Computed values

A surface Rh atom (bonded to 9 Rh, and to 2 C of the adsorbate; 0.2 Å above the adsorbate-free surface's top heavy atom; one of 2 alike) beside intact adsorbed MgCp2 on Rh(111) (clean surface) (coverage 1.01 × 10¹⁴ cm⁻²) was studied in RPBE ΔSCF on r2SCAN+rVV10 geometries (remark: its lab check passed, but had no case like this; partly dissociated, with a bond stretched by over 18%; at best metastable, as a reacted form is lower), where its binding energy of the Rh 3d5/2 photoemission line (zero at the Fermi level, calibrated using one measured line) equals 306.96 eV and its Rh 3d5/2 CLS relative to the substrate component equals -0.26 eV.